DFT results

| crystal | system | theory | remark | result |
|---|---|---|---|---|
| otherwise Cl-covered Si(001)-2×1 | reaction GeH3CH3(g) → GeH2CH3* + H* (dissociative adsorption) at the two atoms of one dimer (bare Si and bare Si), 2.36 nm² cell | transition-state theory on HSE06-D3(BJ)//r²SCAN+rVV10 | r2SCAN+rVV10 missed its lab check on barriers | log rate (base 10, s⁻¹ per free site) with the gas at 1 Torr as the initial state, at 1000 °C 4.3; log₁₀ of the first-order rate constant for reaction from the adsorbed state, in s⁻¹, at 400 °C 10.8; log₁₀ of the first-order rate constant for reaction from the adsorbed state, in s⁻¹, at 600 °C 11.2; log₁₀ of the first-order rate constant for reaction from the adsorbed state, in s⁻¹, at 800 °C 11.5; log₁₀ of the first-order rate constant for reaction from the adsorbed state, in s⁻¹, at 1000 °C 11.7 |
| amorphous SiO2 with 4.1 F per nm² | etch step (*O)2SiF2 + HCl(g) → (*O)SiClF2 + *OH (HCl breaking the Si-O back bond), at the Si that starts bonded to F at 1.56, F at 1.58, O at 1.60 and O at 1.61 Å, whose 1.61 Å bond breaks, 1.45 nm² cell | transition-state theory on RPBE//r²SCAN+rVV10 | r2SCAN+rVV10 missed its lab check on barriers; one patch of a glass that a learned potential made; one site of one small amorphous model; the surface is metastable, as it has a lower form | log10 of the rate of passage through the TS in s⁻¹ per free site from the gas-phase reactant at 1 Torr and 25 °C -27.1; log10 of the rate of passage through the TS in s⁻¹ per free site from the gas-phase reactant at 1 Torr and 250 °C -14.5; log10 of the rate of passage through the TS in s⁻¹ per free site from the gas-phase reactant at 1 Torr and 600 °C -7.7 |